DFT results

LDA gives ordered Zr<sub>0.25</sub>Ti<sub>1.75</sub>N [Cm, no. 8] ((001) biaxial strain, ε = +1%) a density of states within about 0.4 eV of the Fermi level of 0.538 states/eV per atom.

r2SCAN predicts that TiSnSe<sub>4</sub> (titanium tin selenide) [Imma, no. 74] has a density of states within about 0.4 eV of the Fermi level of 0.252 states/eV per atom.

PBE gives skutterudite FeSb<sub>3</sub> a density of states within about 0.4 eV of the Fermi level of 0.688 states/eV per atom, a spin polarisation near the Fermi level of -70.05 % and a largest spin moment on one atom of 1.056 μB.

WC gives VTaNbC<sub>3</sub> (vanadium tantalum niobium carbide) [P3m1, no. 156] a density of states within about 0.4 eV of the Fermi level of 0.443 states/eV per atom.

r2SCAN gives InVSe<sub>4</sub> (indium vanadium selenide) [P2<sub>1</sub>/c, no. 14] (treated as non-magnetic) a density of states within about 0.4 eV of the Fermi level of 0.640 states/eV per atom.

LDA predicts that Si2CGe [P3m1] (at 4 GPa) has a density of states within about 0.4 eV of the Fermi level of 0.277 states/eV per atom.

revPBE predicts that Ni<sub>6</sub>Nb<sub>7</sub> μ phase has a density of states within about 0.4 eV of the Fermi level of 0.999 states/eV per atom.

PBE predicts that HfNb<sub>2</sub>N<sub>3</sub> (hafnium niobium nitride) [P2/m, no. 10] has a density of states within about 0.4 eV of the Fermi level of 0.417 states/eV per atom.

PBEsol gives ordered CdS<sub>0.5</sub>Te<sub>0.5</sub> [C2/m, no. 12] (remark: doubtful) a density of states within about 0.4 eV of the Fermi level of 0.204 states/eV per atom.

LDA+U gives Sn5Cd3O8 [P4mm] a density of states within about 0.4 eV of the Fermi level of 0.243 states/eV per atom.

r2SCAN predicts that the Ru-Fe-Pd compound RuFe<sub>2</sub>Pd [P4/mmm, no. 123] (remark: doubtful) has a density of states within about 0.4 eV of the Fermi level of 0.693 states/eV per atom and a largest spin moment on one atom of 3.408 μB.

PBEsol gives Ge<sub>2</sub>Pb<sub>5</sub>C<sub>5</sub> [P3m1, no. 156] (P = 1 GPa) a density of states within about 0.4 eV of the Fermi level of 0.321 states/eV per atom.

LDA predicts that the Ru-Co-Cu-Al compound RuCoCu<sub>4</sub>Al<sub>6</sub> [P2/m, no. 10] has a density of states within about 0.4 eV of the Fermi level of 0.431 states/eV per atom.

rev-vdW-DF2 gives W<sub>2</sub>Mo<sub>5</sub>N<sub>7</sub> (tungsten molybdenum nitride) [P-6m2, no. 187] a density of states within about 0.4 eV of the Fermi level of 0.565 states/eV per atom.

r2SCAN gives ordered AuGa<sub>1.5</sub>Al<sub>0.5</sub>P<sub>3</sub> [Cm, no. 8] a density of states within about 0.4 eV of the Fermi level of 0.248 states/eV per atom.

PBEsol predicts that ordered YNi<sub>4</sub>Ga<sub>0.5</sub>Al<sub>0.5</sub> [Cmmm, no. 65] has a density of states within about 0.4 eV of the Fermi level of 0.666 states/eV per atom, a shear modulus (Hill average) of 73.14 GPa and a Young's modulus (Hill average) of 189.8 GPa.

PBE predicts that the Eu-Sn compound EuSn<sub>3</sub> [P4/mmm, no. 123] has a density of states within about 0.4 eV of the Fermi level of 0.392 states/eV per atom and a largest spin moment on one atom of 7.066 μB.

r2SCAN predicts that Ta<sub>2</sub>Al<sub>3</sub>C<sub>4</sub> (tantalum aluminum carbide) [P6<sub>3</sub>/mmc, no. 194] has a density of states within about 0.4 eV of the Fermi level of 0.130 states/eV per atom.

LDA predicts that the Y-Zn compound Y<sub>2</sub>Zn<sub>17</sub> [R-3m, no. 166] (uniaxially strained by +2.4% along [0001]) has a density of states within about 0.4 eV of the Fermi level of 0.235 states/eV per atom.

LDA gives simple cubic Si (initial space group: Pm-3m) a density of states within about 0.4 eV of the Fermi level of 0.429 states/eV per atom.

PBE gives Hf4AlN3 [P63/mmc] (+1% biaxial strain in the (0001) plane) a density of states within about 0.4 eV of the Fermi level of 0.221 states/eV per atom.

rev-vdW-DF2 gives ordered TiReS<sub>0.5</sub>Se<sub>3.5</sub> [P3m1, no. 156] a density of states within about 0.4 eV of the Fermi level of 0.688 states/eV per atom.

LDA gives ordered SnMoS<sub>0.5</sub>Se<sub>3.5</sub> [P3m1, no. 156] ((11-20) biaxial strain, ε = -1.6%) a density of states within about 0.4 eV of the Fermi level of 0.386 states/eV per atom.

rVV10 predicts that Ge<sub>5</sub>C<sub>7</sub> [P3m1, no. 156] (P = 2 GPa) has a density of states within about 0.4 eV of the Fermi level of 0.147 states/eV per atom.